Simulation summary

| Formula | System | Method | Remark | Centroid of the majority-spin V d resonance in the conduction band, measured from the valence band maximum [eV] | Bottom of the majority-spin V d level in the conduction band, above the valence band edge [eV] | top of the spin-majority V d-derived band in the CB, measured from the VBM [eV] | Fractional occupation of the majority-spin V d level in the CB [%] | V-projected weight of the spin-majority V d states in the conduction band [%] |
|---|---|---|---|---|---|---|---|---|
| ZnO (space group P63mc) doped with 1.2×10²¹ cm⁻³ V (2.78% of the Zn sublattice) | periodic neutral impurities, r2SCAN lattice of the undoped host, spin-orbit coupling neglected | TASK on r2SCAN geometries | not checked against measurements | 3.70 | 3.55 | 3.94 | 0.0 | 72 |